Simulation summary

With PBE0-D3(BJ)//ωB97X-D3(BJ), we obtain for GeCl$_3$⁺ formation from gas-phase GeFCl$_3$ (e⁻ + GeFCl$_3$ → GeCl$_3$⁺ + F + 2e⁻) (remark: not checked against measurements) a thermochemical threshold energy at 0 K of 13.43 eV.
Calculations on gas-phase dissociative electron capture by [ZrF$_4$(thf)] producing [ZrF$_4$]⁻ and neutral tetrahydrofuran (thf: tetrahydrofuran) with r2SCAN-D4//ωB97X-D3(BJ) (remark: not checked against measurements) yield a thermochemical threshold energy at 0 K of 0.39 eV.
With PBE0-D3(BJ)//ωB97X-D3(BJ), we obtain for CaCl⁺ formation from gas-phase CaCl$_2$ (e⁻ + CaCl$_2$ → CaCl⁺ + Cl + 2e⁻) (remark: not checked against measurements) a thermochemical threshold energy at 0 K of 10.83 eV.
Calculations on the polar dissociation of an isolated MoCl(CO)$_2$ molecule to MoCl(CO)⁻ and CO⁺ by electron impact with r2SCAN-D4//ωB97X-D3(BJ) (remark: not checked against measurements; a ground state's spin is unsure) yield a thermochemical threshold energy at 0 K of 13.88 eV.